Zr at the Σ11 (332)[1-10] symmetric tilt grain boundary in fcc Cu (substituting for Cu 3.6 Å from the boundary plane, one solute atom per 1.20 nm²) was studied in r²SCAN (remark: this method missed its lab check), where its solute binding energy relative to a substitutional site in bulk Cu, negative if bound equals -0.45 eV.